Simulation summary

Calculations on an O atom (bonded to 1 H at 1.07 Å and 3 Ga at 1.92 to 2.09 Å; bonded to the added H; 3.7 Å into the β-Ga2O3 from the interface) at an O vacancy with added H (charge +3; 4.6 Å into the β-Ga2O3 from the interface) in a stack of a-Al2O3 on (-201)-oriented β-Ga2O3 with HSE06 ΔSCF (remark: atoms' shifts narrowly missed their lab check; one small model of the interface; the glass has partly ordered; includes a wider rearrangement of the stack; atoms move off their sites; the passivant doesn't stay bonded at the defect) yield a core-level O 1s binding-energy shift (relative to the mean line inside the β-Ga2O3 without the defect) of 2.49 eV.

With PBEsol ΔSCF on r2SCAN+rVV10 geometries, we obtain for a C atom (bonded to 3 H and C; one of 2 alike) of intact adsorbed acetone on bare NiAl(110) (coverage 1.08 per nm²) (remark: not checked against measurements) a core-level C 1s binding-energy shift (relative to C bonded to 3 H and C in gaseous acetone, after adding the adsorbate-free surface's work function) of -2.07 eV.

Calculations on EtSH adsorbed on Ru(0001), with a full layer of H in fcc hollows (coverage 0.99 per nm², intact) with r2SCAN+rVV10 yield a surface preparation energy (distortion to the adsorption geometry) of 0.06 eV, a distortion energy of the adsorbate, E_dist,ads of 0.03 eV, an interaction energy of the strained adsorbate and surface in the distortion/interaction analysis of -0.54 eV and an E_ads,nl (nonlocal dispersion part of the adsorption energy) of -0.34 eV.

Calculations on thermal ALD of Rh on Rh(111) using CpRh(butadiene) followed by H2O2 (doses: 10 Pa for 2 s then 100 Pa for 10 s, with 5 s purges) with a mean-field microkinetic model on RPBE//rev-vdW-DF2 (worse than guessing on published processes) (remark: this model missed its lab check; depends on steps whose barriers are unknown; the precursor already loosens a ligand as it lands; the model has no sink for the precursor's carbon, so any that stays limits growth; self-limited growth) yield a net growth per cycle (GPC) of Rh at 300 °C of 1.5 atoms/nm² and a net growth per cycle (GPC) of Rh at 400 °C of 1.3 atoms/nm².

Calculations on the band of the Si-O stretch of OH bonded to Si (mixed with the motion of the slab's own bonds; the lower in wavenumber of 2 such; 11 modes per cell) on 4H-SiC(0001), with one OH on each top Si atom (1.0 nm² cell) with rev-vdW-DF2 (remark: an idealized termination) yield a d_avg of the bonds involved in the stretching mode of 1.670 Å.

Calculations on a pair of neutral Ti and La atoms in vacuum (lowest state found, referenced to the free atoms) with scalar-relativistic Hartree-Fock (remark: not checked against measurements) yield a V(r = 0.7 Å) of 634.5 eV, a V(r = 0.8 Å) of 403.2 eV, a V(r = 0.9 Å) of 267.3 eV, a V(r = 1 Å) of 174.1 eV, a V(r = 1.1 Å) of 114.4 eV and a V(r = 1.2 Å) of 77.42 eV.

With r2SCAN+rVV10, we obtain for the reaction Hf(MeCp)2Me(OMe) → Hf(MeCp)2(OMe)* + Me* (Hf(MeCp)2Me(OMe) = methoxo(methyl)bis(methylcyclopentadienyl)hafnium) at a full inhibitor layer of pyridine (bound by pyridine → C5H4N* + ½ H2; 4.7 per nm²), less one molecule per cell, on clean (110) surface of tungsten (1.48 nm² surface unit cell) a transition-state Hf–C distance (reacting atoms) of 3.01 Å and a transition-state C–W distance (reacting atoms) of 2.49 Å.

Calculations on SiH3(NMe2) adsorbed on bare Si(100), with buckled dimers (p(2×2)) (adsorbed without dissociation, 0.85/nm²) with CCSD(T)-corrected RPA+rSE//r2SCAN+rVV10 (remark: not checked against measurements; at best metastable, as a reacted form is lower in r2SCAN+rVV10) yield an adsorption energy E_ads (negative = exothermic) of -1.82 eV.

With LDA on r2SCAN+rVV10 geometries, we obtain for the 4-cation-layer free-standing (0001) slab of hexagonal wurtzite GaN (P63mc) (2×2 in-plane supercell, A = 35 Å², 3 OH⁻ added to the positive termination and an equal number of H⁺ to the negative one) (remark: not checked against measurements; rough, as the bare film leaves this phase) a reaction energy ΔE per +/− charge pair deposited on the surfaces of the adsorbate-free slab, with H2O as reactant (negative if downhill) of -3.224 eV.

With r2SCAN + dilute-defect thermodynamics, we obtain for an Al vacancy in Al2Y (Fd-3m) (remark: this method missed its lab check on diffusion in compounds) an apparent activation energy of defect formation at 300 °C in the perfectly stoichiometric compound of 1.74 eV, an E_f^eff (300 °C, 0.2 at.% excess Al) of 2.34 eV and an E_f^eff (300 °C, 0.2 at.% excess Y) of 1.04 eV.

With r2SCAN + T-matrix, we obtain for substitutional Pd in C (Fd-3m) (defect charge -1, spin magnetic moment 3 μ_B) (remark: not checked against measurements; leaves out scattering by the defect's spin or reorientation) a phonon-scattering resonance frequency f_res of 5.6 THz.

Calculations on oxygen vacancy (V_O) close to the interface between amorphous Al2O3 and amorphous InGa3Zn2O8 (a-InGa3Zn2O8 side, 0.3 Å from interface 1, local coordination 1 Al + 1 Ga + 1 Zn) with HSE (remark: one site in one model; shallow levels aren't counted; includes a wider rearrangement of the stack; a lower structure may be missing) yield a thermodynamically stable charge state for all Fermi levels in the gap of amorphous InGa3Zn2O8 of 2 e.

With PBE0-D3(BJ)//ωB97X-D3(BJ), we obtain for the gas-phase dissociation 4-ClC6H4NH2 → C6H5ClN (SMILES [NH]c1ccc(Cl)cc1) + H (parent molecule: 4-chloroaniline) (remark: not checked against measurements) a ΔE_diss(0 K) of 3.75 eV.

With HSE06 ΔSCF on r2SCAN geometries, we obtain for In on Ge's site in diamond-cubic Ge (Fd-3m) (at the measured lattice, charge -1, atom: Ge with 3 Ge at 2.43 Å and 1 In at 2.55 Å, 2.6 Å from the defect) (remark: such values missed their lab check; one k-point can split like atoms by about 0.3 eV) a Ge 2p core-electron binding energy shift (ΔCEBE) relative to the pristine lattice of -0.62 eV.

With a collision-limit estimate on ωB97M(2)//PBE0-D3(BJ), we obtain for the gas-phase reaction ScCp2(SiMe3) → ScCp2 + SiMe3 (remark: not checked against measurements) an upper limit of log10 k∞ (k∞ in s⁻¹) at 200 °C of -5.8, an upper limit of log10 k∞ (k∞ in s⁻¹) at 300 °C of -1.4 and an upper limit of log10 k∞ (k∞ in s⁻¹) at 400 °C of 1.7.

Calculations on the decomposition of surface-bound C2H2 to surface-bound CHC and hydrogen adatom on Mo(111) with rev-vdW-DF2 yield a d(C–H) at the transition state for the bond being cleaved of 1.56 Å, an imaginary frequency of the transition state (magnitude, rigid slab) of 989 cm-1, a net charge on the adsorbate at the saddle point (Bader partitioning) of -1.66 e and a zero-point energy contribution to the forward activation barrier of -0.12 eV.

With PBE0-D3(BJ)//ωB97X-D3(BJ), we obtain for ion-pair production in the gas phase (e + Co(CO)3(NO) → CO⁺ + Co(CO)2(NO)⁻ + e) (remark: not checked against measurements) a thermodynamic energy threshold E_thr at 0 K of 13.66 eV.

With r²SCAN, we obtain for interstitial H in wurtzite BeO (P63mc) (charge +1) a Bader charge of one O atom 3.5 Å from the defect center of -1.74 e, a Bader charge of one Be atom 3.6 Å from the defect center of 1.72 e and a Bader charge of one Be atom 5.3 Å from the defect center of 1.73 e.

With r2SCAN on r2SCAN+rVV10 geometries, we obtain for a free-standing (100) film of 6 cation layers cut from antipolar orthorhombic (Pbca) HfO2 (indexed on a 10.0 × 5.2 × 5.0 Å cell, with 2 H2O taken up on each face per 26 Å² cell) (remark: not checked against measurements; sensitive to the arrangement of H) a magnitude of the vacuum-level offset between the two faces of 0.00 eV.

Calculations on the reaction Si-CH3 + H2S → Si-SH + CH4 of one molecule with one Si-CH3 bond in hydrogenated amorphous silicon carbonitride (a-SiCN:H, 39 at.% H, Si36N22C28H54 cell) (for one typical 1.87 Å bond joining the target Si (neighbors: 1 H, 3 C) to the leaving C (neighbors: 3 H, 1 Si, angles to this bond 105°, 113° and 114°)) with rev-vdW-DF2 on r2SCAN+rVV10 geometries (remark: barely checked against measurements; the glass is a bond-switching model; probably about 0.2 eV too low, to judge by coupled cluster on molecules; the highest of 2 saddles) yield a transition state energy E_TS (referenced to the free gas and pristine glass) of 1.88 eV and a transition-state energy above the molecule's lowest state beside the bond of 2.13 eV.

With r2SCAN+rVV10, we obtain for wurtzite Al0.75Sc0.25N with Ti on 8.33% of the cation sites and C on 8.33% of the anion sites (zero pressure, one Al32Sc12Ti4C4N44 SQS) (remark: not checked against measurements) an a lattice parameter of 3.262 Å and a unit-cell edge c of 4.960 Å.

With r²SCAN, we obtain for tin at the coincidence-lattice interface of copper (111) with the oxygen-terminated (0001) face of α-quartz SiO2 (most energetically favourable site, 1 impurity atom per 0.66 nm², cell matching 4:1, misorientation 0°, strain on SiO2 2.8%/2.8%) (remark: an idealized interface, with no sites tried inside the SiO2) a r_min(Sn–O) measured from the solute of 2.19 Å, a r_min(Sn–Cu) measured from the solute of 2.57 Å, a Bader charge of solute Sn of 0.75 e and a V_Voronoi of the Sn solute of 14.0 Å3.

With transition-state theory on rev-vdW-DF2//r2SCAN+rVV10, we obtain for the reaction [C2H5O]* + Hf(OtBu)4 → OtBu* + [C2H5O]Hf(OtBu)3 (Hf(OtBu)4 = tetrakis(tert-butoxo)hafnium) at a full inhibitor layer of ethanol (bound by EtOH → C2H5O* + ½ H2; 4.7 per nm²), less one molecule per cell, on clean (111) surface of copper (10 Pa gas pressure, 1.48 nm² cell) (remark: not checked against measurements; with estimated vibrations) an Arrhenius activation energy of the gaseous product's desorption step, 250 °C of 0.90 eV and a base-10 logarithm of the product desorption rate constant in s⁻¹ at 250 °C of 10.3.

With transition-state theory on rev-vdW-DF2//r2SCAN+rVV10 (no better than guessing on published processes), we obtain for the initial uptake of tricarbonyl(trimethylenemethane)ruthenium after the inhibitor aniline (100 Pa; a full layer wherever it stays) on bare Ru(0001) versus amorphous Si2N2O with 1.7 NH2, 3.4 OH and 3.4 NH per nm² (precursor pressure of 10 Pa) (remark: this method missed its lab check on sticking probabilities; first steps on ideal surfaces, not a film's selectivity; one patch of a glass that a learned potential made; the limits are for a further step that takes 1 s or no time; the slab has a lower form; this approach missed its lab check on selectivity; uptake on Ru(0001) may be too high) a lower bound on log10(r_uptake on Ru(0001) / r_uptake on Si2N2O) at 150 °C of 10.3, a lower bound on log10(r_uptake on Ru(0001) / r_uptake on Si2N2O) at 250 °C of 9.3, a lower bound on log10(r_uptake on Ru(0001) / r_uptake on Si2N2O) at 350 °C of 8.5, an upper bound on log10 of the uptake-rate ratio, Ru(0001) to Si2N2O, at 150 °C of 15.0, an upper bound on log10 of the uptake-rate ratio, Ru(0001) to Si2N2O, at 250 °C of 14.7 and an upper bound on log10 of the uptake-rate ratio, Ru(0001) to Si2N2O, at 350 °C of 13.0.

With scalar-relativistic r2SCAN, we obtain for a pair of neutral K and Bi atoms in vacuum (putative electronic ground state) an energy difference ΔE between the second-lowest and lowest electronic configurations found at a separation of 0.45 Å of 1 eV, an energy difference ΔE between the second-lowest and lowest electronic configurations found at a separation of 0.6 Å of 0.02 eV, an energy difference ΔE between the second-lowest and lowest electronic configurations found at a separation of 0.8 Å of 0.76 eV, an energy difference ΔE between the second-lowest and lowest electronic configurations found at a separation of 0.9 Å of 0.22 eV, an energy difference ΔE between the second-lowest and lowest electronic configurations found at a separation of 1 Å of 0.87 eV and an energy difference ΔE between the second-lowest and lowest electronic configurations found at a separation of 2 Å of 0.91 eV.

Calculations on the third transition state in the aqueous cleavage of the In-O bond of In(OH)2(H2O)-OZn(OH)(H2O)2 (a cluster model of an oxide of In, Ga, Zn or Sn, such as IGZO or ITO) by HF2⁻ (3 further explicit waters, etchant at 1 mol/L, a path on which the metal first binds the new group; at this point: 2 H transfers) with B3LYP-D4/C-PCM yield an In-O bond distance (bond to the leaving group) of 2.313 Å and a magnitude of the imaginary wavenumber of 625 cm-1.

Calculations on Si2H6* dissociation to 2 SiH3* on the Si termination of CoSi2(111) with rev-vdW-DF2 (remark: this method missed its lab check) yield a transition-state energy relative to the gas-phase reactant of 0.40 eV.

With rev-vdW-DF2//r2SCAN+rVV10, we obtain for the etch step (*Si)2(*SiH)GeF + HF(g) + H2O(g) → (*Si)2GeF2 + *SiH2 + H2O(g) (HF breaking the Ge-Si dimer bond, with H2O as the proton's relay) on Si0.5Ge0.5(100)-(2×1), with one H on each dimer atom (at a site where one Ge atom starts bonded to F at 1.76, Si at 2.40, Si at 2.41, Si at 2.45 Å, 1.22 nm² cell) (remark: not checked against measurements; one random arrangement of the alloy) a pre-reaction coadsorption energy of both molecules, negative when bound of -0.90 eV, a reaction energy at infinite separation of both reactants and products of -0.64 eV, a reaction energy with products still adsorbed, relative to the separated reactants of -0.90 eV and a desorption energy of the volatile product of 0.26 eV.

With RPBE ΔSCF on r2SCAN+rVV10 geometries, we obtain for a C atom (bonded to 3 H and Si; one of 3 alike) of gaseous fluorotrimethylsilane (SiMe3F) (free molecule) an E_B(C 1s) (E_vac = 0, calibrated to one experimental line) of 290.10 eV and a C 1s binding energy shift relative to C bonded to 4 H in gas-phase CH4 of -0.74 eV.

Calculations on one H2 molecule in Al2O3 in non-crystalline form with PBE0-D3(BJ) on r2SCAN+rVV10 geometries (remark: not checked against measurements; a learned potential made the glass) yield an E_sol (most stable site, vs. free gas, < 0 if bound, median of 5 cells) of 0.03 eV.

Calculations on an O atom (bonded to 3 Zn at 1.89 to 1.92 Å) in amorphous indium-zinc oxide (1:3 In:Zn) (no defects, quench #1) with r2SCAN with semicore states (remark: such values missed their lab check; a learned potential made the glass) yield an oxygen-17 quadrupolar coupling C_Q of 3.85 MHz.

Calculations on H-atom loss on electron ionization of gaseous HOCH2CH2OH (products: HOCHCH2OH⁺ + H + 2 e⁻) (parent molecule: ethylene glycol) with ωB97M-V//ωB97X-D3(BJ) yield a thermodynamic energy threshold E_thr at 0 K of 10.53 eV.